At the r2SCAN level, CsCl-type MgRh shows a DOS near EF (about ±0.2 eV) of 0.489 states/eV per atom, an average vF of 7.413 10⁵ m/s, a Drude ħω_p (rms average over x, y and z) of 7.207 eV and a direction-averaged ρλ of 7.725 10⁻¹⁶ Ω m².
At the PBEsol level, orthorhombic Ca2Pd2Ag (space group Immm) shows an a-axis lattice constant of 4.472 Å, a lattice parameter b of 5.673 Å, a c of 8.374 Å, a ρ_calc of 6.266 g/cc and a mean NN distance of 2.768 Å.
According to r2SCAN, tetragonal TiMo2Pt (space group P42/mmc) has a DOS near EF (about ±0.2 eV) of 1.211 states/eV per atom.
According to vdW-DF-C09, tetragonal HfSiC2 (space group P-4m2) (+0.75% biaxial strain in the (001) plane) has a strain energy per atom of 1.227 meV per atom and a half-trace of the in-plane stress tensor (compression negative) of 1.935 GPa.
According to PBEsol, zincblende aluminum arsenide (space group F-43m) (+1% uniaxial strain along [001], other dimensions held) (remark: doubtful) has an average electron effective mass of 0.31 m₀. Experimentally, unstrained AlAs (zincblende, F-43m) has an electron mass of 0.35 m_e (300 K).
According to PBEsol, RbN2 (space group I4/mmm) has an E_f of -0.18 eV per atom.
According to PBEsol, Hf3TiB8 (space group P6/mmm) has a calculated energy band gap of 0.00 eV.
According to PBEsol, cubic YAg2In (space group Fm-3m) (remark: without LO-TO splitting) has a highest phonon wavenumber at q = 0 (without LO–TO splitting) of 164 cm-1.
At the PBE level, A15 Nb3Sn (space group Pm-3n) (+1.5% biaxial strain in the (001) plane) shows a DOS near EF (about ±0.2 eV) of 1.286 states/eV per atom.
According to LDA, cubic lithium (space group Im-3m) (-2.25% biaxial strain in the (111) plane, other dimensions held) has a calculated energy band gap of 0.00 eV. In the lab, unstrained Li (bcc, Im-3m) shows a band gap of 0 eV (a metal, no gap).
According to revPBE, trigonal BeCdSSe (space group P3m1) has an average electron effective mass of 0.18 m₀.
At the LDA level, cubic sodium antimonide (space group Fm-3m) (remark: without LO-TO splitting) shows a highest phonon wavenumber at q = 0 (without LO–TO splitting) of 174 cm-1.